Calculated properties

Ta₂Sn₃SSe₉ (P3m1, no. 156) by r2SCAN+D3(BJ) -> unit cell dimension a 3.680 Å, lattice constant c 30.95 Å